First-principles data

r2SCAN+rVV10 predicts that an isolated F adatom on the bare MgO(100) surface has an adatom–O bond length (shortest) at the most stable site of 2.09 angstrom, a vertical distance above the outermost atom of the clean surface, at the minimum-energy site of 1.56 angstrom, a Bader charge at the preferred adsorption site of -0.72 e and an absolute Hirshfeld spin moment of the adatom at its most stable site of 0.26 Bohr magnetons.